Crystal & Symmetry & Functional & Atomic volume [Å³/atom] \\
\hline
Ca$_2$O$_5$Sb$_2$ & P2$_1$/m & DFT-HSE06 & 17.2 \\
As$_4$Cd$_7$P$_{12}$Si$_8$Sn & P1 & r2SCANh & 22.0 \\
CoMn$_5$ & Cmmm & DFT-r2SCAN & 13.6 \\
hexagonal LiSbZn & P6$_3$mc & DFT-HSE06 & 20.4 \\
Zn3BeO4 & I-42m & DFT-HSE06 & 10.4 \\
pyrochlore Lu$_2$O$_7$V$_2$ & - & r2SCAN+U & 11.0 \\
In$_4$MgPd & I4/mcm & DFT-r2SCAN & 22.2 \\
CdHfO$_3$ & R$\bar{3}$ & DFT-r2SCAN & 13.1 \\
Hf$_4$N$_6$Sc & Cmcm & DFT-r2SCAN & 12.0 \\
Bi$_8$O$_{32}$Sb$_7$Ta & P$\bar{1}$ & DFT-r2SCAN & 13.3 \\
Ni$_4$Pt & Imma & DFT-r2SCAN & 11.7 \\
CoCu$_3$Ga$_6$ & P3m1 & revTPSS & 14.2 \\
Cu$_2$MoO$_4$ & Fddd & r2SCAN+U & 16.2 \\
GaNbO$_3$ & R$\bar{3}$ & r2SCAN+rVV10 & 15.7 \\
F$_{48}$TaTi$_7$Zn$_8$ & R$\bar{3}$ & r2SCAN0 & 13.1 \\
HgSn(BO3)2 & R-3 & r2SCAN+rVV10 & 10.9 \\